Sr2CaAl2Sb4 (C2/m) by r2SCAN+rVV10 => solar absorptivity of the opaque material 62 %, daylight transmittance of a 10 nm film 36 %, width of the hyperbolic frequency range 0.00 eV, average interband dielectric loss factor ε″ over the 800–2500 nm band 2.3
Sc4SnGe2 (I-42d) by r²SCAN => solar absorptivity of the opaque material 48 %, daylight transmittance of a 10 nm film 27 %, width of the hyperbolic frequency range 0.00 eV, average interband dielectric loss factor ε″ over the 800–2500 nm band 30
BaCaCuSi3 (Fmmm) by r²SCAN => solar absorptivity of the opaque material 58 %, daylight transmittance of a 10 nm film 33 %, width of the hyperbolic frequency range 0.00 eV, average interband dielectric loss factor ε″ over the 800–2500 nm band 14
AuSr2N (Cmcm, orthorhombic) by r²SCAN => solar absorptivity of the opaque material 62 %, daylight transmittance of a 10 nm film 40 %, width of the hyperbolic frequency range 0.19 eV, average interband dielectric loss factor ε″ over the 800–2500 nm band 6.5